Computed values

At the TPSS level, the (10-10) surface of SrCa2O3 (space group P-3m1) (9.0 Å film) shows an electron affinity (EA) of 2.2 eV.

According to PBEsol, the (100) surface of BiInO3 (space group Pna21) (8.9 Å film) has an electron affinity (EA) of 3.8 eV.